{"compound": "monoclinic NiCu2Zn", "space_group": "C2/m, monoclinic", "method": "DFT (r2SCAN)", "nearest neighbours (Cu–Cu) [Å]": 2.48, "nearest neighbours (Ni–Cu) [Å]": 2.51, "nearest neighbours (Ni–Zn) [Å]": 2.51}
{"compound": "tetragonal V4Ru5Cu", "space_group": "P4/mmm, tetragonal", "method": "DFT (r2SCAN)", "nearest neighbours (V–Ru) [Å]": 2.47, "nearest neighbours (Ru–Cu) [Å]": 2.60}
{"compound": "monoclinic HgBe2Br6", "space_group": "C2/c, monoclinic", "method": "r²SCAN+rVV10", "nearest neighbours (Be–Br) [Å]": 2.16, "nearest neighbours (Hg–Br) [Å]": 2.61}
{"compound": "HfNb3Fe8", "space_group": "P3m1", "method": "DFT (r2SCAN)", "nearest neighbours (Fe–Fe) [Å]": 2.43, "nearest neighbours (Nb–Fe) [Å]": 2.79, "nearest neighbours (Hf–Fe) [Å]": 2.87}
{"compound": "monoclinic ditellurium bromide", "space_group": "Cm, monoclinic", "method": "r²SCAN+rVV10", "nearest neighbours (Te–Te) [Å]": 2.83, "nearest neighbours (Te–Br) [Å]": 2.96}
{"compound": "tetragonal K4CuZn3F12", "space_group": "I4/mmm, tetragonal", "method": "r²SCAN+U", "nearest neighbours (Cu–F) [Å]": 1.91, "nearest neighbours (Zn–F) [Å]": 2.00, "nearest neighbours (K–F) [Å]": 2.85}
{"compound": "Ba2Zn7In", "space_group": "P-4m2", "method": "DFT (r2SCAN)", "nearest neighbours (Zn–Zn) [Å]": 2.60, "nearest neighbours (Zn–In) [Å]": 2.73, "nearest neighbours (Ba–Zn) [Å]": 3.47}
{"compound": "Rb2NpSi3O9", "space_group": "P63/m", "method": "r²SCAN+U", "nearest neighbours (Si–O) [Å]": 1.60, "nearest neighbours (Np–O) [Å]": 2.24, "nearest neighbours (Rb–O) [Å]": 2.96}
{"compound": "monoclinic La5Te5S", "space_group": "C2/m, monoclinic", "method": "r²SCAN+rVV10", "nearest neighbours (La–S) [Å]": 2.99, "nearest neighbours (La–Te) [Å]": 3.14}
{"compound": "tetragonal CoNiP", "space_group": "P4/nmm, tetragonal", "method": "DFT (r2SCAN)", "nearest neighbours (Co–P) [Å]": 2.09, "nearest neighbours (Ni–P) [Å]": 2.24}
{"compound": "KNaWS4", "space_group": "P21/m", "method": "r²SCAN+rVV10", "nearest neighbours (W–S) [Å]": 2.18, "nearest neighbours (Na–S) [Å]": 2.92, "nearest neighbours (K–S) [Å]": 3.16}
{"compound": "hexagonal LaIr4Ga", "space_group": "P6/mmm, hexagonal", "method": "DFT (r2SCAN)", "nearest neighbours (Ir–Ga) [Å]": 2.56, "nearest neighbours (Ir–Ir) [Å]": 2.61, "nearest neighbours (La–Ga) [Å]": 3.16, "nearest neighbours (La–Ir) [Å]": 3.16}